DFT results

At the DFT (r2SCAN) level, Zr4ZnSb (space group P4/mcc) shows a number of 5p electrons per antimony atom in filled states of 3.5 and an occupied Sb 5p band centre relative to E_F of -3.94 eV.

According to DFT (r2SCAN), NaTa3N5 (space group Cmcm, No. 63) has a Ta 5d projected DOS at the Fermi level (states/eV per Ta atom) of 0.58 and a N 2p projected DOS at the Fermi level (states/eV per N atom) of 0.091.